Calculated properties

Na2AgAuTe2 (P-6m2); optB88-vdW; atomic volume: 27.4 Å3/atom